First-principles data

NH3 adsorbed on hydroxylated bixbyite In2O3(111), with 3.4 bridging OH per nm², coverage 0.56 per nm², intact by r2SCAN+rVV10 (remark: not checked against measurements) → adsorption energy (negative if bound) -1.12 eV